Computed values

Zn3Cd3S4Se2 (C2); GGA-PBEsol; calculated electronic band gap 1.2 eV
potassium gold iodide (K5AuI4) (I4/mmm), (100) surface plane, 9.8 Å slab; HSE; calculated electronic band gap 3.4 eV
LaY3Sn4 (Cm); r2SCAN+SOC; formation energy from the elements -0.9 eV atom⁻¹
platinum nickel silicide (Pt2Ni12Si7) (P-6); HSE (remark: doubtful: it relaxed to a cell whose proportions differ from the given one's by over 8%); DOS near EF (about ±0.4 eV) 0.183 states/eV per atom
rhombohedral ZrPbO3 (R3c); MACE-MPA-0 (machine-learned potential); bulk elastic modulus 78 GPa [expt.: ZrPbO3 (orthorhombic perovskite, Pbam): bulk modulus 154 GPa]
rubidium ytterbium oxide (RbYbO2) (R-3m), point defect F(O), 1 out of 14; r²SCAN (remark: doubtful); DOS near EF (about ±0.4 eV) 2.473 states/eV per atom
PdPtCo2Ge2 (P4mm), neutral Co-on-Pt antisite, 24-atom cell; r²SCAN; average outward breathing displacement of the defect's nearest neighbours -0.040 Å; maximum atomic displacement in the host lattice 0.301 Å
calcium rhodium antimonide (CaRhSb2) (P4/nmm), (101) surface plane, 7.9 Å slab; WC (remark: doubtful: it includes the strain energy of another functional's geometry); surface formation energy 0.7 J m⁻²
LaYO3 (R-3); r²SCAN; bulk elastic modulus 126 GPa
CoNi intermetallic (Pnma); AM05; calculated electronic band gap 0.0 eV
Rh2Pd3 intermetallic, (0001) film, ~11 Å thick ({111} of the parent cubic lattice), outermost Rh replaced by Ru; HSE; workfunction 5.4 eV
aluminum telluride (Al2Te5) (I4/m); LDA; harmonic mean of the directional hole effective masses 0.362 mₑ